Simulation summary

Crystal & Space group & System & Method & Remark & Electron affinity [eV] \\
\hline
Ag2TeS2Se & Cmc21, No. 36 & (010) surface, 8.4 Å film & optB88-vdW & - & 4.2 \\
TlF3 & Pnma & (010) surface, 10.6 Å film & r²SCAN & - & 7.8 \\
Sr4CaTe5 & I4/mmm & (110) surface, 6.6 Å film & HSE & - & 2.3 \\
AlFeCu2O4 & P-3m1, No. 164 & (10-10) surface, 12.2 Å film & r²SCAN & - & 4.8 \\
Ca2NCl & P63/mmc & (11-20) surface, 9.0 Å film & r²SCAN & - & 1.5 \\
Cs2SnBrI3 & Immm & (100) surface, 14.4 Å film & HISS & - & 3.1 \\
LaSO & Cmce, No. 64 & (110) surface, 10.7 Å film & LDA & - & 2.0 \\
niobium dioxide (NbO2) & P21/c, No. 14 & (001) surface, 5.1 Å film & HSE & doubtful: this k-mesh is coarse for a metal & 4.1 \\